Tc substituting for Ga in GaN (charge +1, spin 1/2, about Cs symmetry, nucleus: Ga with 4 N at 1.93 to 1.99 Å, 3.21 Å from the atom with the most spin, mean of 2 alike) was studied in PBEsol on HSE06 geometries (remark: the isotropic part lacks core polarization), where its isotropic hyperfine parameter a(⁶⁹Ga) equals 90.7 MHz and its Ga-69 dipolar hyperfine constant A_dip (A∥ = A_iso + 2A_dip) equals 6.10 MHz.
Within HSE06, the complex formed by Ga on the As site and Ga on the As site in GaAs (charge 0, spin 1, about Cs symmetry, nucleus: Ga with 3 As at 2.44 to 2.45 Å and 1 Ga at 2.57 Å, 2.57 Å from the atom with the most spin, mean of 2 alike) (remark: the ground state is unsure; the isotropic part lacks core polarization) is found to have an isotropic hyperfine parameter a(⁶⁹Ga) of 163 MHz and a Ga-69 dipolar hyperfine constant A_dip (A∥ = A_iso + 2A_dip) of 34.7 MHz.
The complex formed by Mg substituting for Ga and interstitial H in GaP (charge -1, spin 1/2, about Cs symmetry, nucleus: Ga with 4 P at 2.34 to 2.37 Å and 1 H at 2.61 Å, 3.88 Å from the atom with the most spin, mean of 2 alike) was studied in r²SCAN on HSE06 geometries (remark: this charge is never the stable one; the isotropic part lacks core polarization; in a test radical the isotropic part was over 25% off the all-electron value), where its isotropic hyperfine parameter a(⁶⁹Ga) equals 145 MHz and its Ga-69 dipolar hyperfine constant A_dip (A∥ = A_iso + 2A_dip) equals 1.75 MHz.
The complex formed by Al substituting for Ga and Be substituting for Ga in beta-Ga2O3 in C2/m (charge +1, spin 1, on the Ga site with 4 O at a mean 1.84 Å and the Ga site with 6 O at a mean 2.00 Å, about C1 symmetry, nucleus: Ga with 4 O at 1.81 to 1.93 Å, 3.37 Å from the atom with the most spin) was studied in PBEsol on HSE06 geometries (remark: the isotropic part lacks core polarization), where its isotropic hyperfine parameter a(⁶⁹Ga) equals -29.3 MHz and its Ga-69 dipolar hyperfine constant A_dip (A∥ = A_iso + 2A_dip) equals -0.46 MHz.
The complex formed by Au at a substitutional site and Ga at a substitutional site in Si (charge +1, spin 1/2, about Cs symmetry, nucleus: Ga with 3 Si at 2.39 to 2.40 Å and 1 Au at 2.64 Å, part of the defect, 4.08 Å from the atom with the most spin) was studied in DD-PBE0 on HSE06 geometries (remark: the isotropic part lacks core polarization), where its isotropic hyperfine parameter a(⁶⁹Ga) equals -24.5 MHz and its Ga-69 dipolar hyperfine constant A_dip (A∥ = A_iso + 2A_dip) equals 5.99 MHz.